PET-OMat-S (machine-learned potential) predicts that orthorhombic BiSbIn2O6 [Pmn21] (+1% uniaxial strain parallel to [001]) has a V/N of 14.1 Å³ per atom.